{"formula": "Ba2BiFeO5", "sg": "Cmc2_1, orthorhombic", "xc": "r²SCAN", "velocity of the slowest spin waves [km s⁻¹]": 0.26}
{"formula": "KNaMnO2", "sg": "Cccm, orthorhombic", "xc": "r²SCAN", "velocity of the slowest spin waves [km s⁻¹]": 3.8}
{"formula": "Ca3Mn2O6", "sg": "I4/mmm", "xc": "r²SCAN", "velocity of the slowest spin waves [km s⁻¹]": 0.85}
{"formula": "Sr2MnZrS5", "sg": "Cmc21", "xc": "r²SCAN", "velocity of the slowest spin waves [km s⁻¹]": 0.40}
{"formula": "Fe2TiO5", "sg": "Cmc2_1, orthorhombic", "xc": "r²SCAN", "velocity of the slowest spin waves [km s⁻¹]": 5.6}
{"formula": "Mg14MnTiO16", "sg": "Pmmm, orthorhombic", "xc": "r²SCAN", "velocity of the slowest spin waves [km s⁻¹]": 0.93}
{"formula": "Mg14ZnFeO16", "sg": "Pmmm, orthorhombic", "xc": "r²SCAN", "velocity of the slowest spin waves [km s⁻¹]": 0.65}
{"formula": "NaTlMoBr6", "sg": "P-31c, trigonal", "xc": "r2SCAN+U+rVV10", "velocity of the slowest spin waves [km s⁻¹]": 7.7}
{"formula": "BaFe2AsP", "sg": "I4mm, tetragonal", "xc": "r²SCAN", "velocity of the slowest spin waves [km s⁻¹]": 27}
{"formula": "olivine Mn2GeS4", "xc": "r²SCAN", "velocity of the slowest spin waves [km s⁻¹]": 2.9}
{"formula": "Na2CoSe2", "sg": "Ibam", "xc": "r²SCAN", "velocity of the slowest spin waves [km s⁻¹]": 2.3}
{"formula": "Ca3MnN3", "sg": "Cmcm, orthorhombic", "xc": "r²SCAN", "velocity of the slowest spin waves [km s⁻¹]": 6.3}
{"formula": "Rb2VCl4F", "sg": "P4/mmm", "xc": "r2SCAN+U+rVV10", "velocity of the slowest spin waves [km s⁻¹]": 0.85}
{"formula": "K3YIr2O9", "sg": "P6_3/mmc, hexagonal", "xc": "r²SCAN", "velocity of the slowest spin waves [km s⁻¹]": 5.7}
{"formula": "Sr2CoInO5", "sg": "Cmc2_1, orthorhombic", "xc": "r²SCAN", "velocity of the slowest spin waves [km s⁻¹]": 0.45}
{"formula": "Fe2AuAl3", "sg": "P4/mmm, tetragonal", "xc": "r²SCAN", "remark": "With all its spins parallel, the crystal lies 40 meV per spin above this order in r2SCAN, which is far less than in the model. So its spins don't follow the model, and none of these values can be relied on", "velocity of the slowest spin waves [km s⁻¹]": 93}